Calculated properties

Task: estimate the r²SCAN result for Ge3 Si1 Sn3 (Imm2).
Answer: electronic DOS in a window of about ±0.4 eV centered on the Fermi energy 0.059 states/eV per atom